Computed values

Calculations on Pb3Si5 (space group R3m, No. 160) with PBEsol yield an electronic density of states near the Fermi level (within about 0.2 eV) of 0.109 states/eV per atom.

Calculations on KMnH3 (space group Pm-3m, No. 221) (collinear AFM, moments changing sign from one (111) plane to the next) with PBEsol yield a cell volume per atom of 11.6 A^3/atom.